DFT results

Al3Co3Ti2 in P4mm, no. 99, point defect Pb_Al (12-fold site), 1 of 12 replaced
functional: r²SCAN
substitution energy: 1.9 eV

CaAl2SiO6 in Cc, Sn substituting for Al (6-fold site), 1 in 8
functional: PBEsol
substitution energy: 5.5 eV

Cu2NbZr3 in P4/mmm, no. 123, point defect Sc_Nb, 1 of 4 replaced
functional: r²SCAN
substitution energy: -0.1 eV

orthorhombic CdP2, point defect Ni_P (site 2 of 2), 1 of 16 replaced
functional: LDA
remark: doubtful: it includes the strain energy of another functional's geometry
substitution energy: 2.0 eV

AlNi2Nb in P63/mmc, no. 194, point defect Zn_Al, 1 of 8 replaced
functional: r2SCAN+SOC
substitution energy: 0.9 eV

PtCoFe6 in Pmmm, no. 47, point defect Ni_Co, 1 of 4 replaced
functional: MACE-MPA-0 (machine-learned potential)
substitution energy: 0.2 eV

Hf4S3Se4Te in P3m1, no. 156, point defect Lu_Hf (site 2 of 4), 1 of 12 replaced
functional: PBEsol
remark: doubtful: it includes the strain energy of another functional's geometry
substitution energy: 0.1 eV

Sn4In3AgBa2 in C222, no. 21, point defect Ga_Sn (site 1 of 3), 1 of 12 replaced
functional: PBEsol
substitution energy: -0.2 eV

MoNiAl10 in R-3, Fe substituting for Ni, 1 in 4
functional: PBEsol
substitution energy: -0.3 eV

Ni3Ru4Mo in Pmm2, no. 25, point defect Fe_Ru (next to 4 Mo, 4 Ni and 4 Ru), 1 of 16 replaced
functional: PET-OMat-S (machine-learned potential)
substitution energy: 0.1 eV

Zn2SSe in Cm, no. 8, point defect P_S (site 1 of 3), 1 of 9 replaced
functional: r2SCAN+SOC
remark: doubtful: it includes the strain energy of another functional's geometry
substitution energy: 2.5 eV

Cu3PSe4 in Pmn21, no. 31, point defect C_Se (site 2 of 3), 1 of 16 replaced
functional: HSE06
remark: doubtful: it includes the strain energy of another functional's geometry
substitution energy: 3.6 eV

Y3ScO6 in R-3, V substituting for Sc (site 1 of 2), 1 in 4
functional: vdW-DF
remark: doubtful: it includes the strain energy of another functional's geometry
substitution energy: 3.3 eV

GaIn7Se6S2 in P3m1, no. 156, point defect Pb_In (site 2 of 7), 1 of 21 replaced
functional: LDA
remark: doubtful: it includes the strain energy of another functional's geometry
substitution energy: 1.3 eV

Cu2SmSi2 in C2/m, no. 12, point defect Ge_Si, 1 of 12 replaced
functional: PET-OMat-S (machine-learned potential)
substitution energy: 0.2 eV

PtZrGe in P63mc, no. 186, point defect Sn_Ge, 1 of 12 replaced
functional: PBEsol
substitution energy: 0.5 eV

InSb-IV in Cmcm, no. 63, point defect Sc_In (site 1 of 2), 1 of 12 replaced
functional: MACE-MPA-0 (machine-learned potential)
substitution energy: -1.2 eV

Y5Te in P4/mmm, no. 123, point defect P_Te, 1 of 4 replaced
functional: PET-OMAD-S (machine-learned potential)
substitution energy: 0.2 eV

Ru3Ca2O8 in P1, no. 1, point defect F_O (site 7 of 8), 1 of 16 replaced
functional: SevenNet-0 (machine-learned potential)
substitution energy: -1.0 eV

MnZnY2O6 in C2/m, no. 12, point defect Sb_Mn, 1 of 4 replaced
functional: HSE06
remark: doubtful: two programs disagree under PBEsol
substitution energy: 1.3 eV

Al2Ta4CN in P-3m1, no. 164, point defect P_N, 1 of 4 replaced
functional: HSE06
substitution energy: 2.7 eV

Zn4Mg4S5Te3 in P3m1, no. 156, point defect P_S (site 3 of 5), 1 of 15 replaced
functional: PBEsol
substitution energy: 1.8 eV

Li2O in P42/mnm, no. 136, point defect S_O, 1 of 8 replaced
functional: WC
remark: doubtful: it includes the strain energy of another functional's geometry
substitution energy: 2.5 eV

InScO3 in R3, no. 146, point defect Cd_In (site 1 of 2), 1 of 8 replaced
functional: HSE06
substitution energy: 3.9 eV

TiZrHf2Se8 in P1, no. 1, point defect Sb_Se (site 4 of 8), 1 of 16 replaced
functional: HSE06+D3(BJ)
substitution energy: 2.8 eV

MgAgCuIn in F-43m, Ga substituting for In, 1 in 8
functional: LDA
remark: doubtful: it includes the strain energy of another functional's geometry
substitution energy: -0.1 eV

FeTiP in P-62m, no. 189, point defect S_P (next to 3 Fe and 6 Ti), 1 of 9 replaced
functional: r2SCAN+SOC
substitution energy: 0.5 eV

Sn3GaAg4Sr2 in C222, no. 21, point defect La_Sr, 1 of 6 replaced
functional: BEEF-vdW
substitution energy: -0.4 eV

CoB2SnO6 in R-3, no. 148, point defect Sb_Sn, 1 of 4 replaced
functional: HSE06
remark: doubtful: it includes the strain energy of another functional's geometry
substitution energy: 2.4 eV

YZnIn2 in P4/mmm, La substituting for Y, 1 in 8
functional: SG4
remark: doubtful: it includes the strain energy of another functional's geometry
substitution energy: 0.3 eV

TlHg2AgS4 in I-42m, no. 121, point defect Al_Hg, 1 of 8 replaced
functional: r²SCAN
substitution energy: -2.1 eV

AlGa2AsSb2 in Pm, no. 6, point defect Zn_Ga (site 1 of 4), 1 of 8 replaced
functional: PET-OMAD-S (machine-learned potential)
substitution energy: 0.5 eV